Calculated properties

Formula; Space group; System; Theory; Result
Mg2Al; Cmcm; -; DFT-r2SCAN; cell volume per atom 20.0 Å³ per atom
Sn2PbBaO6; Pmm2; biaxial ε∥ = -4.5%, (010) plane; DFT-r2SCAN; effective mass of electrons 0.28 m0
InNa5F8; R-3m; -; DFT (LDA); formation energy per atom -3.03 eV/atom
Pt2MnSc; P4/mmm; biaxial ε∥ = -3.6%, (001) plane; DFT-PBEsol; cell volume per atom 14.8 Å³ per atom